Simulation summary

Q: What does HSE06 (relaxed in HSE06) give for interstitial oxygen in amorphous InGaZnO4 (site giving a peroxo group in the 0 state, bound through one O to two In at 2.16 and 2.40 Å and through the other to Ga at 1.86 Å and In at 2.24 Å) (remark: a learned potential made the glass; not checked against measurements, and a related check on crystals missed; the RPA puts such levels lower in energy; one site in one model)?
A: The Ec − ε(0/2-) is 1.31 eV.